Computed values

r²SCAN+rVV10 gives the reaction C6H6N* + H2O → aniline + OH* at a full inhibitor layer of aniline (bound by aniline + OH* → C6H6N* + H2O; 2.3 per nm²) on monoclinic ZrO$_2$(-111), hydroxylated (4.5 bridging OH per nm²) (1.33 nm² cell) a bond distance of the new O-Zr bond in the final state of 2.21 Å.